Computed values

Crystal	Space group	Method	Result
BiSc₆As₂S₃	C2/m, no. 12	r2SCAN	3d-projected local density of states at the Fermi level per eV per scandium atom 0.66; 6s-projected local density of states at the Fermi level per eV per bismuth atom 0.004; 6p-projected local density of states at the Fermi level per eV per bismuth atom 0.16; 4s-projected local density of states at the Fermi level per eV per arsenic atom 0.003; 4p-projected local density of states at the Fermi level per eV per arsenic atom 0.063; 3p-projected local density of states at the Fermi level per eV per sulfur atom 0.050
MgIrAs	Pnma	r2SCAN	5d-projected local density of states at the Fermi level per eV per iridium atom 0.46; 4s-projected local density of states at the Fermi level per eV per arsenic atom 0.072; 4p-projected local density of states at the Fermi level per eV per arsenic atom 0.28
Ta6O13	C2/m	r2SCAN	5d-projected local density of states at the Fermi level per eV per tantalum atom 0.83; 2p-projected local density of states at the Fermi level per eV per oxygen atom 0.059
PdRu	P4/nmm, no. 129	r2SCAN	4d-projected local density of states at the Fermi level per eV per ruthenium atom 1.14; 4d-projected local density of states at the Fermi level per eV per palladium atom 0.66
Zn₄Au	I4/m, no. 87	r2SCAN	5d-projected local density of states at the Fermi level per eV per gold atom 0.050; 3d-projected local density of states at the Fermi level per eV per zinc atom 0.006
Al₃Pd₂Ca	Cmcm, no. 63	r2SCAN	3d-projected local density of states at the Fermi level per eV per calcium atom 0.39; 4d-projected local density of states at the Fermi level per eV per palladium atom 0.20; 3p-projected local density of states at the Fermi level per eV per aluminum atom 0.40
Ba3ZnP3	Cmce	r2SCAN+rVV10	5d-projected local density of states at the Fermi level per eV per barium atom 0.24; 3d-projected local density of states at the Fermi level per eV per zinc atom 0.060; 3p-projected local density of states at the Fermi level per eV per phosphorus atom 1.49
EuTeO4	P2	r2SCAN	5d-projected local density of states at the Fermi level per eV per europium atom 0.017; 4f-projected local density of states at the Fermi level per eV per europium atom 3.83; 5s-projected local density of states at the Fermi level per eV per tellurium atom 0.073; 5p-projected local density of states at the Fermi level per eV per tellurium atom 0.023; 2p-projected local density of states at the Fermi level per eV per oxygen atom 0.077
Ag2Zn5Ga	I4mm	r2SCAN	4d-projected local density of states at the Fermi level per eV per silver atom 0.043; 3d-projected local density of states at the Fermi level per eV per zinc atom 0.006; 4s-projected local density of states at the Fermi level per eV per gallium atom 0.089; 4p-projected local density of states at the Fermi level per eV per gallium atom 0.27
Zn₅PdMg₂	I4/mmm, no. 139	r2SCAN	4d-projected local density of states at the Fermi level per eV per palladium atom 0.16; 3d-projected local density of states at the Fermi level per eV per zinc atom 0.007
GaZn₄Ag₃Sr₂	P4̄m2, no. 115	r2SCAN	4d-projected local density of states at the Fermi level per eV per strontium atom 0.75; 4d-projected local density of states at the Fermi level per eV per silver atom 0.042; 3d-projected local density of states at the Fermi level per eV per zinc atom 0.007; 4s-projected local density of states at the Fermi level per eV per gallium atom 0.042; 4p-projected local density of states at the Fermi level per eV per gallium atom 0.60
Ir₄ZrHf₂Mg	R3̄m, no. 166	r2SCAN	5d-projected local density of states at the Fermi level per eV per hafnium atom 0.44; 4d-projected local density of states at the Fermi level per eV per zirconium atom 0.46; 5d-projected local density of states at the Fermi level per eV per iridium atom 0.79
Sn₃Pt₄NiLa₂	P4̄m2, no. 115	r2SCAN	5d-projected local density of states at the Fermi level per eV per lanthanum atom 0.73; 4f-projected local density of states at the Fermi level per eV per lanthanum atom 0.096; 3d-projected local density of states at the Fermi level per eV per nickel atom 1.70; 5d-projected local density of states at the Fermi level per eV per platinum atom 0.37; 5s-projected local density of states at the Fermi level per eV per tin atom 0.043; 5p-projected local density of states at the Fermi level per eV per tin atom 0.52
IrZr₆P₂	P6̄2m, no. 189	r2SCAN	4d-projected local density of states at the Fermi level per eV per zirconium atom 1.11; 5d-projected local density of states at the Fermi level per eV per iridium atom 0.40; 3p-projected local density of states at the Fermi level per eV per phosphorus atom 0.099
Pd₃RhSr₂Sb₄	P4̄m2, no. 115	r2SCAN	4d-projected local density of states at the Fermi level per eV per strontium atom 0.39; 4d-projected local density of states at the Fermi level per eV per rhodium atom 0.98; 4d-projected local density of states at the Fermi level per eV per palladium atom 0.28; 5s-projected local density of states at the Fermi level per eV per antimony atom 0.057; 5p-projected local density of states at the Fermi level per eV per antimony atom 0.47
CuLa₃N	Pnma, no. 62	r2SCAN	5d-projected local density of states at the Fermi level per eV per lanthanum atom 0.72; 4f-projected local density of states at the Fermi level per eV per lanthanum atom 0.053; 3d-projected local density of states at the Fermi level per eV per copper atom 0.089; 2p-projected local density of states at the Fermi level per eV per nitrogen atom 0.051
Al₃Ir₂Y₂	C2/m, no. 12	r2SCAN	4d-projected local density of states at the Fermi level per eV per yttrium atom 0.55; 5d-projected local density of states at the Fermi level per eV per iridium atom 0.27; 3p-projected local density of states at the Fermi level per eV per aluminum atom 0.36
Cu₂Pd₈Zr	C2/m, no. 12	r2SCAN	4d-projected local density of states at the Fermi level per eV per zirconium atom 0.22; 4d-projected local density of states at the Fermi level per eV per palladium atom 0.38; 3d-projected local density of states at the Fermi level per eV per copper atom 0.13
AlPd₁₅Hf₄	P4/mmm, no. 123	r2SCAN	5d-projected local density of states at the Fermi level per eV per hafnium atom 0.11; 4d-projected local density of states at the Fermi level per eV per palladium atom 0.025; 3p-projected local density of states at the Fermi level per eV per aluminum atom 0.15
TiThAsO	P4/nmm, no. 129	r2SCAN	6d-projected local density of states at the Fermi level per eV per thorium atom 0.098; 5f-projected local density of states at the Fermi level per eV per thorium atom 0.086; 3d-projected local density of states at the Fermi level per eV per titanium atom 0.49; 4s-projected local density of states at the Fermi level per eV per arsenic atom 0.001; 4p-projected local density of states at the Fermi level per eV per arsenic atom 0.032; 2p-projected local density of states at the Fermi level per eV per oxygen atom 0.007
Sc₃Y₂Si₄	P2₁/c, no. 14	r2SCAN	4d-projected local density of states at the Fermi level per eV per yttrium atom 0.90; 3d-projected local density of states at the Fermi level per eV per scandium atom 1.20; 3p-projected local density of states at the Fermi level per eV per silicon atom 0.21
In₂NbTi₂	C2/m, no. 12	r2SCAN	3d-projected local density of states at the Fermi level per eV per titanium atom 1.05; 4d-projected local density of states at the Fermi level per eV per niobium atom 0.69; 5s-projected local density of states at the Fermi level per eV per indium atom 0.036; 5p-projected local density of states at the Fermi level per eV per indium atom 0.28
CoMn3N4	I-42m	r2SCAN	3d-projected local density of states at the Fermi level per eV per cobalt atom 0.75; 3d-projected local density of states at the Fermi level per eV per manganese atom 0.43; 2p-projected local density of states at the Fermi level per eV per nitrogen atom 0.29
InAuMg₂Ba	I4mm, no. 107	r2SCAN	5d-projected local density of states at the Fermi level per eV per barium atom 1.01; 5d-projected local density of states at the Fermi level per eV per gold atom 0.061; 5s-projected local density of states at the Fermi level per eV per indium atom 0.049; 5p-projected local density of states at the Fermi level per eV per indium atom 1.42
InIr₂RhB	P4/mmm, no. 123	r2SCAN	4d-projected local density of states at the Fermi level per eV per rhodium atom 0.95; 5d-projected local density of states at the Fermi level per eV per iridium atom 0.79; 5s-projected local density of states at the Fermi level per eV per indium atom 0.001; 5p-projected local density of states at the Fermi level per eV per indium atom 0.014; 2p-projected local density of states at the Fermi level per eV per boron atom 0.019
AuLaGe₃	I4mm, no. 107	r2SCAN	5d-projected local density of states at the Fermi level per eV per lanthanum atom 0.38; 4f-projected local density of states at the Fermi level per eV per lanthanum atom 0.15; 5d-projected local density of states at the Fermi level per eV per gold atom 0.17; 4s-projected local density of states at the Fermi level per eV per germanium atom 0.086; 4p-projected local density of states at the Fermi level per eV per germanium atom 0.31
GeTaS₃	Pnma, no. 62	r2SCAN+rVV10	4s-projected local density of states at the Fermi level per eV per germanium atom 0.033; 4p-projected local density of states at the Fermi level per eV per germanium atom 0.15; 5d-projected local density of states at the Fermi level per eV per tantalum atom 0.92; 3p-projected local density of states at the Fermi level per eV per sulfur atom 0.13
SnRhTcTi	F4̄3m, no. 216	r2SCAN	3d-projected local density of states at the Fermi level per eV per titanium atom 0.039; 4d-projected local density of states at the Fermi level per eV per technetium atom 0.015; 4d-projected local density of states at the Fermi level per eV per rhodium atom 0.037; 5s-projected local density of states at the Fermi level per eV per tin atom 0.00; 5p-projected local density of states at the Fermi level per eV per tin atom 0.006
Sc4Cu2AuAl	R-3m	r2SCAN	3d-projected local density of states at the Fermi level per eV per scandium atom 0.80; 3d-projected local density of states at the Fermi level per eV per copper atom 0.13; 5d-projected local density of states at the Fermi level per eV per gold atom 0.055; 3p-projected local density of states at the Fermi level per eV per aluminum atom 0.34
SrAu2In3	C2/m	r2SCAN	4d-projected local density of states at the Fermi level per eV per strontium atom 0.41; 5d-projected local density of states at the Fermi level per eV per gold atom 0.073; 5s-projected local density of states at the Fermi level per eV per indium atom 0.058; 5p-projected local density of states at the Fermi level per eV per indium atom 0.43
L21 InTiCu₂	-	r2SCAN	3d-projected local density of states at the Fermi level per eV per copper atom 0.090; 3d-projected local density of states at the Fermi level per eV per titanium atom 1.25; 5s-projected local density of states at the Fermi level per eV per indium atom 0.008; 5p-projected local density of states at the Fermi level per eV per indium atom 0.17
Co2ZnIn	Pmmm	r2SCAN	3d-projected local density of states at the Fermi level per eV per cobalt atom 0.45; 3d-projected local density of states at the Fermi level per eV per zinc atom 0.011; 5s-projected local density of states at the Fermi level per eV per indium atom 0.036; 5p-projected local density of states at the Fermi level per eV per indium atom 0.23